Formula  Symmetry  Case  Theory  Remark  Result  lab value
FeIr3Rh12  P4/mmm, tetragonal  -  optB86b-vdW  -  density of states within about 0.4 eV of the Fermi level 1.264 states/eV per atom; spin polarisation near the Fermi level 3.22 %; largest spin moment on one atom 2.869 μB  -
Fe4NiGa2  R-3m  neutral Ni-on-Fe antisite (next to 7 Fe, 4 Ga and 3 Ni), 28-atom cell, from the pure elements  DFT-HSE06  doubtful: it includes the strain energy of another functional's geometry  defect formation energy -0.89 eV  -
InGaAs2  Pmc21  (010) surface, 14.4 Å film  r2SCAN+D3(BJ)  -  theoretical smallest direct gap 0.876 eV  Ga0.5In0.5As (alloy, F-43m): band gap = 0.72 eV (polycrystal, 300 K, direct, n = 5e16 to 2.5e18 cm-3, photoconductivity)
Sc3HfC2S2  P3m1  P substituting for S (next to 3 Hf and 3 Sc), 1 in 8  DFT-HSE06  -  density of states within about 0.4 eV of the Fermi level 0.172 states/eV per atom  -
LaInOSe2  Aem2, orthorhombic  point defect V_Se× (next to 1 In), 30-atom cell  SG4  -  theoretical widest gap near the Fermi level 0.990 eV; theoretical gap between filled and empty levels 0.990 eV  -
Sc4In2O  I4/mmm, tetragonal  -  DFT-HSE06  -  density of states within about 0.2 eV of the Fermi level 0.217 states/eV per atom  -
InCdTiCl6  P312  -  DFT-r2SCAN  -  energy of formation -1.52 eV per atom  -
Cu2O  Cmcm, orthorhombic  (100) facet, 3.7 Å film  DFT-PBEsol  -  electron affinity 4.27 eV  Cu2O (Pn-3m): electron affinity = 3.1 eV (approximate value)